Simulation summary

## ZrTi2Pd4Sb4 (I-42m)
DFT-HSE06 results
alloy formation enthalpy from the I-42m parent compounds Zr3Pd4Sb4 and Ti3Pd4Sb4: 9.508 meV/atom